Computed values

compound & space group & system & functional & remark & result \\
\hline
CuAu$_3$ & Pm$\bar{3}$m & beryllium replacing gold (Be$_{Au}$), substitution level 1/24 & HISS & - & D(E) averaged from about 0.4 eV below to about 0.4 eV above E$_F$ 0.240 states/eV per atom \\
Ga$_6$Te$_5$Se & - & 2D slab & r²SCAN & - & calculated maximum gap around the Fermi energy 1.787 eV; calculated gap between the highest occupied and lowest unoccupied levels 1.787 eV \\
CaIrNi & C2/m & neutral Ir vacancy, 36-atom cell & r²SCAN & - & D(E) averaged from about 0.4 eV below to about 0.4 eV above E$_F$ 0.682 states/eV per atom \\
Zn$_3$Ni$_2$Rh (101) surface & P4/mmm & 5.5 Å thick film & HSE06 & doubtful: it includes the strain energy of another functional's geometry & surface energy per unit area 2.0 J m-2 \\